r2SCAN+U predicts that MgNiZrO4 [P2/c, monoclinic] has a mass density of 5.24 g/cm^3 and an E_compound − E_competing phases of 44 meV atom⁻¹.